{"compound": "Sn5AuP4", "space_group": "I4/mmm", "method": "SG4", "DOS within ~0.2 eV of E_F [states/eV per atom]": 0.393}
{"compound": "Au2ScMgSi2 (11-20)", "space_group": "P-6m2", "system": "6.3 Å film", "method": "HSEsol+SOC", "DOS within ~0.2 eV of E_F [states/eV per atom]": 0.203}
{"compound": "NbSr2O4 (100)", "space_group": "I4/mmm", "system": "6.0 Å film", "method": "r2SCAN", "DOS within ~0.2 eV of E_F [states/eV per atom]": 0.380}
{"compound": "Pt6Ba2GeAs (11-20)", "space_group": "R-3m", "system": "10.0 Å film", "method": "HSE06", "DOS within ~0.2 eV of E_F [states/eV per atom]": 0.255}